{"formula": "BaGa₂Si₂", "sg": "Cmcm, no. 63", "xc": "r²SCAN", "electric field gradient Vzz at Ba [×10²¹ V/m²]": -2.52, "EFG asymmetry (Ba)": 0.20, "magnitude of CQ(Ba) [MHz]": 14.4, "position of the highest-frequency peak in the barium NQR spectrum [MHz]": 7.24, "electric field gradient Vzz at Ga [×10²¹ V/m²]": 2.77, "EFG asymmetry (Ga)": 0.01}
{"formula": "LiCrSnS4", "sg": "Imma", "xc": "r²SCAN", "electric field gradient Vzz at Li [×10²¹ V/m²]": -0.041, "EFG asymmetry (Li)": 0.81, "magnitude of CQ(Li) [MHz]": 0.039, "position of the highest-frequency peak in the lithium NQR spectrum [MHz]": 0.022, "electric field gradient Vzz at Cr [×10²¹ V/m²]": -0.81, "EFG asymmetry (Cr)": 0.28}
{"formula": "RhAl2", "sg": "Fd-3m", "xc": "r²SCAN", "electric field gradient Vzz at Rh [×10²¹ V/m²]": -1.94, "EFG asymmetry (Rh)": 0.00}
{"formula": "Hf₂Fe₃Ru", "sg": "P6₃/mmc, no. 194", "xc": "r²SCAN", "electric field gradient Vzz at Ru [×10²¹ V/m²]": -5.00, "EFG asymmetry (Ru)": 0.00, "magnitude of CQ(Ru) [MHz]": 55.6, "position of the highest-frequency peak in the ruthenium NQR spectrum [MHz]": 16.7}